1. InAlS3, P_S (site 1 of 3) in a sheet, 1 of 24 replaced: hybrid DFT (HSE06) calculated widest gap near the Fermi level 1.834 eV, calculated gap between filled and empty levels 1.834 eV, net spin moment of the cell 1 μB, largest spin moment on one atom 0.385 μB
2. ZrO2 (zirconia) (P42/nmc, tetragonal), Mo_Zr, 1 of 8 replaced: hybrid DFT (HSE06) calculated widest gap near the Fermi level 3.475 eV, calculated gap between filled and empty levels 3.475 eV, net spin moment of the cell 2 μB, largest spin moment on one atom 1.704 μB; vs experiment: undoped ZrO2 (tetragonal, P42/nmc): band gap = 5.8 eV